Compound	Symmetry	Theory	ΔE<sub>f</sub> [eV atom⁻¹]
monoclinic Sr<sub>7</sub>Ag<sub>24</sub>BeF<sub>48</sub>	Cm, #8	DFT (r2SCAN)	-2.04